Computed values

r²SCAN+rVV10 predicts that PbPoSn2Te2 (space group #139) has a G-modulus of 29 GPa and a tensile modulus of 71 GPa.
DFT (r2SCAN) predicts that LiAg6Au (space group P4/mmm) has a G-modulus of 27 GPa and a tensile modulus of 74 GPa.
DFT (r2SCAN) predicts that Li4MgN20Zr15 (space group #87) has a G-modulus of 161 GPa and a tensile modulus of 391 GPa.
DFT (r2SCAN) predicts that CaPd5 (space group #191) has a G-modulus of 52 GPa and a tensile modulus of 138 GPa.